Computed values

Ba1 Co1 O5 Te1 (C2/c) by r²SCAN+U and HSE06 (remark: has imaginary modes) -> static dielectric constant 11.9
BaC4O4 (I4/mcm) by r2SCAN -> static dielectric constant 7.3
RbPrS2 (R-3m) by r²SCAN and r²SCAN+rVV10 -> static dielectric constant 12.0
B1 La1 N2 (P-1) by r2SCAN -> static dielectric constant 20.7
Ag1 O6 Sb1 W1 (P-31c) by r2SCAN -> static dielectric constant 19.6
N2 Te1 Th2 (I4/mmm) by r2SCAN -> static dielectric constant 32.0
CdCl2-type CoCl2 (R-3m) by r²SCAN+U+rVV10 and HSE06 -> static dielectric constant 5.5
LiNbO3-type ZnSnO$_3$ by r2SCAN -> static dielectric constant 15.8
titanite-type CaAlTaO$_5$ by r2SCAN -> static dielectric constant 27.3
strontium yttrium selenide SrY$_2$Se$_4$ (Pnma) by r²SCAN and r²SCAN+rVV10 -> static dielectric constant 15.6
AgScSe2 (P212121) by r2SCAN -> static dielectric constant 21.6
C14H8CuF4N4O4 (P-1) by r²SCAN+rVV10 and HSE06 -> static dielectric constant 3.5